crystal; space group; lab value; theory; remark; result
TiW3C4; R3m; -; the RPA on formation and cohesion (on r2SCAN's orbitals); from hcp Ti; RPA energy of formation ΔEf -0.38 eV/atom
TaNi6Te2; I4mm; -; the RPA on formation and cohesion (on r2SCAN's orbitals); -; "RPA energy of formation ΔEf -0.21 eV/atom; cohesive energy E_coh from ACFDT-RPA 4.43 eV/atom"
CaInN; P4/nmm; -; the RPA on formation and cohesion (on r2SCAN's orbitals); from fcc In; RPA energy of formation ΔEf -0.59 eV/atom
Cr2GaN MAX phase; -; -; the RPA on formation and cohesion (on r2SCAN's orbitals); -; "RPA energy of formation ΔEf -0.37 eV/atom; cohesive energy E_coh from ACFDT-RPA 4.06 eV/atom"
PtBe12; I4/mmm; -; the RPA on formation and cohesion (on r2SCAN's orbitals); -; "RPA energy of formation ΔEf -0.09 eV/atom; cohesive energy E_coh from ACFDT-RPA 3.46 eV/atom"
KHf2N3; P-3m1; -; the RPA on formation and cohesion (on r2SCAN's orbitals); -; RPA energy of formation ΔEf -1.49 eV/atom
CsBiTe2; C2/c; -; the RPA on formation and cohesion (on r2SCAN's orbitals); -; RPA energy of formation ΔEf -0.63 eV/atom
AlO(OH); P63mc; Al2O3(H2O) (amorphous): formation enthalpy = -2009 kJ/mol (298.15 K); the RPA on formation and cohesion (on r2SCAN's orbitals); -; "RPA energy of formation ΔEf -2.52 eV/atom; cohesive energy E_coh from ACFDT-RPA 5.14 eV/atom"